DFT results

BiAgNa [P-6m2] / the RPA on formation and cohesion (on PBEsol's orbitals) / RPA atomization energy per atom 2.28 eV atom⁻¹ / energy of formation from the elements within the RPA -0.21 eV atom⁻¹
chalcopyrite CuGaS2 [I-42d] / the RPA on formation and cohesion (on PBEsol's orbitals) / RPA atomization energy per atom 3.53 eV atom⁻¹ / energy of formation from the elements within the RPA -0.72 eV atom⁻¹
SnLiNa2 [F-43m] / the RPA on formation and cohesion (on PBEsol's orbitals) / RPA atomization energy per atom 1.86 eV atom⁻¹
SnCsS3 [P-1] / the RPA on formation and cohesion (on PBEsol's orbitals) / RPA atomization energy per atom 3.22 eV atom⁻¹
ZrSrO3 [Pnma] / the RPA on formation and cohesion (on PBEsol's orbitals) / RPA atomization energy per atom 6.47 eV atom⁻¹
TiZrAs2 [P63mc] / the RPA on formation and cohesion (on PBEsol's orbitals) / RPA atomization energy per atom 5.12 eV atom⁻¹
AlY [Pm-3m] / the RPA on formation and cohesion (on PBEsol's orbitals) / RPA atomization energy per atom 4.09 eV atom⁻¹ / energy of formation from the elements within the RPA -0.47 eV atom⁻¹
B82-AlZr2 / the RPA on formation and cohesion (on PBEsol's orbitals) / RPA atomization energy per atom 5.44 eV atom⁻¹
SrB2O4 [Pbcn] / the RPA on formation and cohesion (on PBEsol's orbitals) / RPA atomization energy per atom 6.06 eV atom⁻¹ / energy of formation from the elements within the RPA -2.91 eV atom⁻¹
RhBe5 [F-43m] / the RPA on formation and cohesion (on PBEsol's orbitals) / RPA atomization energy per atom 3.94 eV atom⁻¹ / energy of formation from the elements within the RPA -0.38 eV atom⁻¹
orthorhombic ZnGeN2 / the RPA on formation and cohesion (on PBEsol's orbitals) / RPA atomization energy per atom 3.88 eV atom⁻¹ / energy of formation from the elements within the RPA -0.29 eV atom⁻¹
MnP-type MoAs / the RPA on formation and cohesion (on PBEsol's orbitals) / RPA atomization energy per atom 4.92 eV atom⁻¹
Ruddlesden–Popper Zr2Ba3O7 / the RPA on formation and cohesion (on PBEsol's orbitals) / RPA atomization energy per atom 6.28 eV atom⁻¹
In2S3 [R-3c] / the RPA on formation and cohesion (on PBEsol's orbitals) / RPA atomization energy per atom 3.24 eV atom⁻¹ [experiment: In2S3 (I41/amd): cohesive energy 3.45 eV per atom (heats of formation)]
Ru2P [Pnma] / the RPA on formation and cohesion (on PBEsol's orbitals) / RPA atomization energy per atom 5.83 eV atom⁻¹ / energy of formation from the elements within the RPA -0.38 eV atom⁻¹
GaCu4Ca [P-6m2] / the RPA on formation and cohesion (on PBEsol's orbitals) / RPA atomization energy per atom 3.05 eV atom⁻¹ / energy of formation from the elements within the RPA -0.21 eV atom⁻¹